Calculated properties

LaSeS (space group P4bm) / HSE06 (remark: k-mesh untested) / lattice thermal conductivity along a at 300 K by the Boltzmann equation in HSE06: 1.64 W/(m K) / lattice thermal conductivity along b at 300 K by the Boltzmann equation in HSE06: 1.64 W/(m K) / lattice thermal conductivity along c at 300 K by the Boltzmann equation in HSE06: 1.67 W/(m K) / mean lattice thermal conductivity with one isotope of each element at 300 K by the Boltzmann equation in HSE06: 1.66 W/(m K) / lattice thermal conductivity in its best direction at 300 K by the Boltzmann equation in HSE06: 1.67 W/(m K)